Simulation summary

According to r2SCAN+rVV10, Sr3SnS4 in R3m, #160 has a net magnetization of 0.00 Bohr magnetons per atom.
According to r2SCAN+rVV10, ordered Sn0.5Ge0.5F3 in R-3, #148 has a net magnetization of 0.00 Bohr magnetons per atom.
At the r2SCAN level, PbBeF4 (lead fluoroberyllate) in I41/a, #88 shows a net magnetization of 0.00 Bohr magnetons per atom.
At the r2SCAN+rVV10 level, Li3Pd2Br7 in P-1, #2 shows a net magnetization of 0.00 Bohr magnetons per atom.
At the r2SCAN level, CaIn2Pb in P4/mmm, #123 shows a net magnetization of 0.00 Bohr magnetons per atom.
According to r2SCAN, berlinite (AlPO4) in P3121 has a net magnetization of 0.00 Bohr magnetons per atom.
At the PBEsol level, LiZnIn in P-6m2, #187 shows a net magnetization of 0.00 Bohr magnetons per atom.
According to r2SCAN, K2MgCl4 in P21 has a net magnetization of 0.00 Bohr magnetons per atom.
According to r2SCAN+rVV10, Cs2PbHgI6 in I4/m has a net magnetization of 0.00 Bohr magnetons per atom.
At the HSE06 level, zinc blende strontium oxide shows a net magnetization of 0.00 Bohr magnetons per atom.
According to r2SCAN+rVV10, Rb2MnGeCl6 in Amm2, #38 has a net magnetization of 0.00 Bohr magnetons per atom.
At the r2SCAN+rVV10 level, MgSc2S4 in P2/m shows a net magnetization of 0.00 Bohr magnetons per atom.
At the HSE06 level, Cs2Ti6O13 in C2/m, #12 shows a net magnetization of 0.00 Bohr magnetons per atom.
According to r2SCAN, LuBO3 in P6322 has a net magnetization of 0.00 Bohr magnetons per atom.
At the r2SCAN level, TlCuTe in Pnma, #62 shows a net magnetization of 0.00 Bohr magnetons per atom.
According to r2SCAN, Tl2VO2F3 in Cm, #8 has a net magnetization of 0.00 Bohr magnetons per atom.